Calculated properties

Ag2Ta4O11 in No. 167 was studied in r2SCAN meta-GGA, where its incompressibility equals 187 GPa.
YAuS2 in No. 194 was studied in r2SCAN meta-GGA, where its incompressibility equals 61 GPa.
Sc2ZnN in No. 194 was studied in r2SCAN meta-GGA, where its incompressibility equals 105 GPa.
Within r2SCAN+rVV10, K2PaF7 in C2/c is found to have an incompressibility of 46 GPa.
Zr3Ga3C in No. 227 was studied in r2SCAN meta-GGA, where its incompressibility equals 131 GPa.
Zn2Si2As3P in No. 5 was studied in r2SCAN+rVV10, where its incompressibility equals 83 GPa.
PbTi3O7 in No. 11 was studied in r2SCAN meta-GGA, where its incompressibility equals 151 GPa.
Within r2SCAN meta-GGA, Ca2Ni4In3 in No. 64 is found to have an incompressibility of 84 GPa.
SiPN3 in No. 9 was studied in r2SCAN meta-GGA, where its incompressibility equals 148 GPa.
Within r2SCAN meta-GGA, NaSr2Au4 in No. 166 is found to have an incompressibility of 46 GPa.
CrSb3(PO4)6 in R3 was studied in r2SCAN+U, where its incompressibility equals 72 GPa.
TiSn3O8 in No. 71 was studied in r2SCAN meta-GGA, where its incompressibility equals 214 GPa.